Calculated properties

crystal	case	method	remark	Rh 3d5/2 core-level binding energy relative to EF (calibrated against one experimental peak) [eV]	binding energy offset of the rhodium 3d5/2 photoemission peak from the substrate's own peak [eV]
bare Rh(111) slab	surface Rh atom (bonded to 9 Rh, and to W of the adsorbate; level with the adsorbate-free surface's top heavy atom) beside intact adsorbed WOCl4, surface concentration Γ = 1.01 nm⁻²	RPBE ΔSCF on r2SCAN+rVV10 geometries	its lab check passed, but had no case like this; partly dissociated, with a bond stretched by over 18%; at best metastable, as a reacted form is lower	307.10	-0.12